Computed values

formula; method; remark; adsorption energy E_ads (negative = bound) [eV]; formation energy ΔE_f with respect to gaseous CH4 and H2 [eV]
adsorbed cyclo-C(CH2CH3)CH2CH2CH2CH on the (111) surface of rhodium; RPBE//rev-vdW-DF2; the same calculation in rev-vdW-DF2 missed its lab check; 0.39; 7.18